Crystal  Symmetry  System  Theory  Remark  Substitution energy E_sub [eV]
Hf3ZrS2Se6  P3m1  Br substituting for S (site 1 of 2), 1 in 8  PBEsol  doubtful: it includes the strain energy of another functional's geometry  0.27